{"compound": "ZrTi₂Co₆Ge₃", "space_group": "Immm", "method": "PET-OMat-S (machine-learned potential)", "K0 [GPa]": 171}
{"compound": "Ba2NbSnO6", "space_group": "Fm-3m", "method": "r2SCAN meta-GGA", "average DOS within approximately ±0.4 eV of the Fermi level [states/eV per atom]": 0.202}